Simulation summary

compound	symmetry	functional	remark	bulk modulus B0 [GPa]
Ti3RhNi2	P4/mmm	SevenNet-l3i5 (machine-learned potential)	-	178
K2Li2SeTe	P4mm	PET-MAD-S 1.6 (machine-learned potential)	-	23
Ni2Co3	R-3m	MACE-MPA-0 (machine-learned potential)	-	209
Pb2CdSe2Te	P3m1	MACE-MPA-0 (machine-learned potential)	-	42
Ba4Se3Te	I4/mmm	PBEsol	-	38
Ba4SeS5	Cm	PBEsol	-	40
LuScIn	P4/nmm	PBEsol	-	64
CrAl2ScN	P4/mmm	HSE06	doubtful: it relaxed to a cell whose proportions differ from the given one's by over 8%	106
LuSbCl6	C2	MACE-MPA-0+D3(BJ) (machine-learned potential)	-	11
Na2ZnSiSe2S2	C2	MACE-MPA-0 (machine-learned potential)	-	29
FeGaGe	F-43m	PBEsol	-	140
TiCu2Al	P2/m	EAM (force field)	-	81
MgCdZn5O7	R3m	MACE-MPA-0 (machine-learned potential)	-	118
CdHg4SeTe4	R3m	SevenNet-l3i5 (machine-learned potential)	-	34
CaGeSeO6	P312	HSE06	-	128
delafossite AgInO2	-	PET-OMAD-S (machine-learned potential)	-	120
Sc4Ir2Pt	R-3m	PBEsol	-	137
Ba2SrY	Pmmm	PBEsol	-	15
TaW3Si8	Pmmm	HSE06	-	229
MgTiTeO6	P312	SevenNet-l3i5 (machine-learned potential)	-	104
HfTiMnPt	P4mm	PET-OMat-S (machine-learned potential)	-	170
LuWN3	Pm	PBEsol	-	146
K2CdBr4	C2/m	PET-OMAD-S (machine-learned potential)	-	16
CdZn4S2Se3	R3m	MACE-MPA-0+D3(BJ) (machine-learned potential)	-	64